Calculations on InTi$_{3}$O (Cmcm, No. 63) with DFT (r2SCAN) yield a mean atomic volume of 14.9 A^3/atom.